Computed values

compound, symmetry, case, method, remark, result
Sc2N, "P63mc, no. 186", +1.2% (11-20) biaxial strain, LDA, -, density of states N(E) averaged over approximately E_F ± 0.2 eV 0.898 states/eV per atom; total energy per atom referenced to zero strain 3.331 meV per atom; mean in-plane stress (negative in compression) 2.761 GPa
GaRh2CaSi, "I4mm, no. 107", 5 GPa, PET-OMat-S (machine-learned potential), -, cell volume per atom 17.0 Å³ per atom
Zn2AlSrSi2, "P-3m1, no. 164", constrained to the SrMgZn2Si2 lattice, PBEsol, -, density of states N(E) averaged over approximately E_F ± 0.2 eV 0.288 states/eV per atom; polarization-averaged intraband plasma energy 5.948 eV; Drude ħω_p (ab-plane component) 7.073 eV; ω_p ∥ c 2.468 eV; ⟨ρλ⟩ (orientational average) 15.53 10⁻¹⁶ Ω m²; ab-plane ρ × λ 11.43 10⁻¹⁶ Ω m²
HfSi3C4, "Amm2, no. 38", -, PET-OMAD-S (machine-learned potential), -, lowest zone-centre optic mode frequency (negative when imaginary) 121.1 cm⁻¹
MnC4, Pnnm, on the lattice of MnB4, r²SCAN, doubtful, density of states N(E) averaged over approximately E_F ± 0.2 eV 0.266 states/eV per atom; spin polarization near E_F -12.44 %; maximum atom-resolved spin moment 1.823 μB
ZnCd2BeS4, "R3m, no. 160", "ε_[11-20] = +1.2%, uniaxial", MGGAC, -, calculated bandgap energy 2.53 eV
Cu2HfP2, P-3m1, -, r²SCAN, -, density of states N(E) averaged over approximately E_F ± 0.2 eV 0.105 states/eV per atom; Voigt–Reuss–Hill shear modulus 72.14 GPa; isotropic Young's modulus in the Voigt–Reuss–Hill (VRH) scheme 185.0 GPa; elastic stiffness c11 257.7 GPa; elastic stiffness c12 87.97 GPa; elastic stiffness c13 85.95 GPa
BaGeSb, P-6m2, -, r²SCAN, -, cell volume per atom 33.2 Å³ per atom